* gas-phase reaction Pt(CO)3(SMe2) → Pt(CO)2(SMe2) + CO: a collision-limit estimate on PBE0-D3(BJ) (remark: not checked against measurements) log10 of an upper bound on the high-pressure rate constant in s⁻¹ at 200 °C 9.7, log10 of an upper bound on the high-pressure rate constant in s⁻¹ at 300 °C 11.1, log10 of an upper bound on the high-pressure rate constant in s⁻¹ at 400 °C 12.0
* wurtzite ZnO with Cd on 33.3% of the cation sites, stress-free, one quasi-random Zn32Cd16O48 cell: HSE06 (remark: not checked against measurements) lattice parameter a 3.371 Å, c-axis lattice parameter 5.381 Å
* Ga + Lu system (two neutral atoms in free space), lowest electronic state found: scalar-relativistic r2SCAN energy gap between the two lowest electronic configurations found at 1.2 Å 0.47 eV, energy gap between the two lowest electronic configurations found at 1.3 Å 0.35 eV, energy gap between the two lowest electronic configurations found at 1.4 Å 0.18 eV, energy gap between the two lowest electronic configurations found at 1.5 Å 0.01 eV, energy gap between the two lowest electronic configurations found at 1.6 Å 0.23 eV, energy gap between the two lowest electronic configurations found at 1.8 Å 0.23 eV
* a-GaZnO (Ga:Zn = 1:1), Zn atom (bonded to 4 O at 1.88 to 2.13 Å), defect-free, quenched sample 1: LAK on r2SCAN geometries (remark: such values missed their lab check; a learned potential made the glass) ⁶⁷Zn quadrupolar coupling constant C_Q 25.9 MHz
* solution-phase equilibrium C6H4O2²⁻ + [Cd(H2O)7]²⁺ ⇌ [Cd(C6H4O2)(H2O)3]⁰ + 4 H2O (solvent: water), ligand, in any protonation state: catecholate: ωB97M-V/C-PCM//B3LYP-D4 with no outer waters (remark: the same calculation in ωB97M-V/SMD missed its lab check) common logarithm of the equilibrium binding constant at 25 °C 30.2
* InGaZnO4 quenched into the amorphous state at 270 K ps⁻¹, In atom (neighbours O at 2.10, 2.12, 2.14 and 2.14 Å; nearest metal In at 3.13 Å; 2.18 Å from the defect) with the most spin in its sphere at an O vacancy (charge +1; the missing O was bonded to 2 In, 1 Ga and 1 Zn; nearest metals Ga at 1.9 Å, Zn at 2.0 Å, In at 2.2 Å, In at 2.3 Å and Ga at 3.7 Å): HSE06 on r2SCAN geometries (remark: not checked against measurements; a learned potential made the glass; it may ionize in a larger cell; this method's Ga and In couplings were 30 to 70% too small in two measured radicals; the isotropic part lacks core polarization; this form is never the stable one in HSE06) isotropic hyperfine interaction with the indium-115 nucleus 1659 MHz, A_min(¹¹⁵In) (hyperfine principal value of smallest magnitude) 1631 MHz, ¹¹⁵In HFCC (intermediate-magnitude principal component) 1634 MHz, principal value of A(¹¹⁵In) with the largest magnitude 1713 MHz
* cyclic CH2CH2CHCHCH adsorbed on the Si-terminated (10-11) surface of hexagonal MoSi2: rev-vdW-DF2 Bader net charge Q_ads -1.76 e, ΔΦ_ads at an area of 1.07 nm² per adsorbate -0.62 eV, highest harmonic vibrational frequency of the adsorbate 2990 1/cm
* bare W(110) vs. a-SiO2 (4.1 OH/nm²), initial uptake of HfCl4 after the inhibitor isopropanol (100 Pa; a layer with a one-molecule gap in each cell wherever it stays), precursor at 10 Pa: transition-state theory on optB88-vdW//r2SCAN+rVV10 (no better than guessing on published processes) (remark: r2SCAN+rVV10 missed its lab check on sticking probabilities; first steps on ideal surfaces, not a film's selectivity; one patch of a glass that a learned potential made; the slab has a lower form; this approach missed its lab check on selectivity; uptake on SiO2 is rough; uptake on W(110) is rough) log10(R_W(110)/R_SiO2) for uptake at 150 °C 0.0, log10(R_W(110)/R_SiO2) for uptake at 250 °C 0.0, log10(R_W(110)/R_SiO2) for uptake at 350 °C -0.3